At the r²SCAN level, nitrogen at the coincidence-site-lattice interface between ruthenium (0001) and titanium (0001) (most stable solute site, one solute atom every 1.01 nm², 16:13 match of surface cells, rotated 13.9°, Ti strained 2.2% and 2.2% in-plane) (remark: an idealized interface, with no sites tried inside the Ti) shows a nearest Ti neighbour distance from the N solute of 1.90 Å, a nearest Ru neighbour distance from the N solute of 2.22 Å and a V_Vor(N solute) of 10.2 Å³.